Computed values

RhHfLiSi (F-43m)
functional: PET-MAD-S 1.6 (machine-learned potential)
volume: 14.4 Å³ per atom